Computed values

Q: What does PBEsol give for NaK2H3Cl6 in C2/m?
A: The energy of formation is -1.27 eV/atom.

Q: What does r2SCAN-L give for ZnMgSi2O6 in C2/c (remark: doubtful: it includes the strain energy of another functional's geometry)?
A: The energy of formation is -2.65 eV/atom.

Q: What does TM give for Ga2Ru2V3 in R-3m (remark: doubtful: it includes the strain energy of another functional's geometry)?
A: The energy of formation is -0.43 eV/atom.

Q: What does PBEsol give for CsTl3K4S4 in Pm?
A: The energy of formation is -0.79 eV/atom.

Q: What does r2SCAN+SOC give for Ir2Ba in P4_332?
A: The energy of formation is -0.35 eV/atom.

Task: estimate the HSE06 result for Al5FeRu4 in P4/mmm (remark: doubtful: it includes the strain energy of another functional's geometry).
Answer: energy of formation -0.70 eV/atom

Q: What does LDA give for BSe in Fmm2 (remark: doubtful: it includes the strain energy of another functional's geometry)?
A: The energy of formation is -0.13 eV/atom.

Task: estimate the SevenNet-0 (machine-learned potential) result for Cd3S2Se in Fdd2.
Answer: energy of formation -0.63 eV/atom